formula, space group, theory, mean atomic volume [Å3/atom]
In4N2PSb, Cm, PET-OMAD-S (machine-learned potential), 21.7